Simulation summary

Cu2GaRhO4 (P-3m1), temperature: 300, mass of: Ga, mass: 102.9 by Boltzmann equation in the hybrid HSE06, with Ga's mass set to 102.9 → off-diagonal share of the phonon thermal conductivity at 300 K in an HSE06 BTE calculation with the mass of one atomic species changed 0.54 %, relative contribution of four-phonon processes to the scattering of heat-carrying modes at 300 K, from the HSE06 Boltzmann transport equation with the atomic mass of one element modified 9.1 %, κL-weighted median phonon MFP at 300 K (HSE06 BTE, one element's atomic mass modified) 131.6 nm, lattice thermal conductivity along the a axis at 300 K from the Boltzmann transport equation using HSE06, with the mass of one element altered 32.80 W/m-K, BTE-calculated LTC along the b axis at 300 K using the HSE06 hybrid functional with one element assigned a different mass 32.80 W/m-K, c-axis lattice thermal conductivity κl at T = 300 K from Boltzmann transport with the HSE06 hybrid functional and a modified mass for one element 40.36 W/m-K
GeB2Te (I-42d), temperature: 300, mass of: B, mass: 28.0 by Boltzmann equation in the hybrid HSE06, with B's mass set to 28 → off-diagonal share of the phonon thermal conductivity at 300 K in an HSE06 BTE calculation with the mass of one atomic species changed 0.40 %, relative contribution of four-phonon processes to the scattering of heat-carrying modes at 300 K, from the HSE06 Boltzmann transport equation with the atomic mass of one element modified 2.7 %, κL-weighted median phonon MFP at 300 K (HSE06 BTE, one element's atomic mass modified) 337.7 nm, lattice thermal conductivity along the a axis at 300 K from the Boltzmann transport equation using HSE06, with the mass of one element altered 68.24 W/m-K, BTE-calculated LTC along the b axis at 300 K using the HSE06 hybrid functional with one element assigned a different mass 68.24 W/m-K, c-axis lattice thermal conductivity κl at T = 300 K from Boltzmann transport with the HSE06 hybrid functional and a modified mass for one element 66.06 W/m-K
ZnGeN2 (I-42d), temperature: 300, mass of: N, mass: 3.0 by Boltzmann equation in the hybrid HSE06, with N's mass set to 3 → off-diagonal share of the phonon thermal conductivity at 300 K in an HSE06 BTE calculation with the mass of one atomic species changed 0.33 %, relative contribution of four-phonon processes to the scattering of heat-carrying modes at 300 K, from the HSE06 Boltzmann transport equation with the atomic mass of one element modified 2.2 %, κL-weighted median phonon MFP at 300 K (HSE06 BTE, one element's atomic mass modified) 415.0 nm, lattice thermal conductivity along the a axis at 300 K from the Boltzmann transport equation using HSE06, with the mass of one element altered 76.34 W/m-K, BTE-calculated LTC along the b axis at 300 K using the HSE06 hybrid functional with one element assigned a different mass 76.34 W/m-K, c-axis lattice thermal conductivity κl at T = 300 K from Boltzmann transport with the HSE06 hybrid functional and a modified mass for one element 88.99 W/m-K
half-Heusler LaPdBi, temperature: 300, mass of: La, mass: 227.0 by Boltzmann equation in the hybrid HSE06, with La's mass set to 227 → off-diagonal share of the phonon thermal conductivity at 300 K in an HSE06 BTE calculation with the mass of one atomic species changed 1.18 %, relative contribution of four-phonon processes to the scattering of heat-carrying modes at 300 K, from the HSE06 Boltzmann transport equation with the atomic mass of one element modified 16.5 %, κL-weighted median phonon MFP at 300 K (HSE06 BTE, one element's atomic mass modified) 21.3 nm, lattice thermal conductivity along the a axis at 300 K from the Boltzmann transport equation using HSE06, with the mass of one element altered 3.74 W/m-K, BTE-calculated LTC along the b axis at 300 K using the HSE06 hybrid functional with one element assigned a different mass 3.74 W/m-K, c-axis lattice thermal conductivity κl at T = 300 K from Boltzmann transport with the HSE06 hybrid functional and a modified mass for one element 3.74 W/m-K
Y2Hf3N6 (C2/m), temperature: 300, mass of: Y, mass: 178.5 by Boltzmann equation in the hybrid HSE06, with Y's mass set to 178.5 → off-diagonal share of the phonon thermal conductivity at 300 K in an HSE06 BTE calculation with the mass of one atomic species changed 10.30 %, relative contribution of four-phonon processes to the scattering of heat-carrying modes at 300 K, from the HSE06 Boltzmann transport equation with the atomic mass of one element modified 17.4 %, κL-weighted median phonon MFP at 300 K (HSE06 BTE, one element's atomic mass modified) 8.1 nm, lattice thermal conductivity along the a axis at 300 K from the Boltzmann transport equation using HSE06, with the mass of one element altered 4.70 W/m-K, BTE-calculated LTC along the b axis at 300 K using the HSE06 hybrid functional with one element assigned a different mass 3.50 W/m-K, c-axis lattice thermal conductivity κl at T = 300 K from Boltzmann transport with the HSE06 hybrid functional and a modified mass for one element 4.10 W/m-K
Ga4SnO8 (C2/m), temperature: 300, mass of: Sn, mass: 47.9 by Boltzmann equation in the hybrid HSE06, with Sn's mass set to 47.9 → off-diagonal share of the phonon thermal conductivity at 300 K in an HSE06 BTE calculation with the mass of one atomic species changed 3.05 %, relative contribution of four-phonon processes to the scattering of heat-carrying modes at 300 K, from the HSE06 Boltzmann transport equation with the atomic mass of one element modified 5.2 %, κL-weighted median phonon MFP at 300 K (HSE06 BTE, one element's atomic mass modified) 49.2 nm, lattice thermal conductivity along the a axis at 300 K from the Boltzmann transport equation using HSE06, with the mass of one element altered 9.07 W/m-K, BTE-calculated LTC along the b axis at 300 K using the HSE06 hybrid functional with one element assigned a different mass 19.16 W/m-K, c-axis lattice thermal conductivity κl at T = 300 K from Boltzmann transport with the HSE06 hybrid functional and a modified mass for one element 11.30 W/m-K
delafossite CuInO2 (R-3m), temperature: 300, mass of: O, mass: 64.0 by Boltzmann equation in the hybrid HSE06, with O's mass set to 64 → off-diagonal share of the phonon thermal conductivity at 300 K in an HSE06 BTE calculation with the mass of one atomic species changed 1.00 %, relative contribution of four-phonon processes to the scattering of heat-carrying modes at 300 K, from the HSE06 Boltzmann transport equation with the atomic mass of one element modified 7.0 %, κL-weighted median phonon MFP at 300 K (HSE06 BTE, one element's atomic mass modified) 46.7 nm, lattice thermal conductivity along the a axis at 300 K from the Boltzmann transport equation using HSE06, with the mass of one element altered 14.20 W/m-K, BTE-calculated LTC along the b axis at 300 K using the HSE06 hybrid functional with one element assigned a different mass 14.20 W/m-K, c-axis lattice thermal conductivity κl at T = 300 K from Boltzmann transport with the HSE06 hybrid functional and a modified mass for one element 22.12 W/m-K
ordered Ge0.5Si0.5O2 (Cmmm), temperature: 300, mass of: Si, mass: 72.6 by Boltzmann equation in the hybrid HSE06, with Si's mass set to 72.6 → off-diagonal share of the phonon thermal conductivity at 300 K in an HSE06 BTE calculation with the mass of one atomic species changed 0.58 %, relative contribution of four-phonon processes to the scattering of heat-carrying modes at 300 K, from the HSE06 Boltzmann transport equation with the atomic mass of one element modified 2.2 %, κL-weighted median phonon MFP at 300 K (HSE06 BTE, one element's atomic mass modified) 74.8 nm, lattice thermal conductivity along the a axis at 300 K from the Boltzmann transport equation using HSE06, with the mass of one element altered 39.05 W/m-K, BTE-calculated LTC along the b axis at 300 K using the HSE06 hybrid functional with one element assigned a different mass 46.78 W/m-K, c-axis lattice thermal conductivity κl at T = 300 K from Boltzmann transport with the HSE06 hybrid functional and a modified mass for one element 66.86 W/m-K